calcium silicide CaSi2 (No. 141), Cd_Ca, substitution level 1/18 | MS-PBEl | electronic density of states near the Fermi level (within about 0.4 eV): 0.285 states/eV per atom
CsCl-type CoSi | HSE06 | electronic density of states near the Fermi level (within about 0.4 eV): 0.101 states/eV per atom | spin polarisation near the Fermi level: 45.95 % | largest atomic spin magnetic moment: 1.076 μ_B
CaCo2SiP (No. 107) | LDA | electronic density of states near the Fermi level (within about 0.4 eV): 0.644 states/eV per atom
Ti5Ta5W2 (C2/m), neutral Ta-on-Ti antisite (next to 6 Ta, 4 Ti and 4 W), 36-atom cell | PBEsol | electronic density of states near the Fermi level (within about 0.4 eV): 1.349 states/eV per atom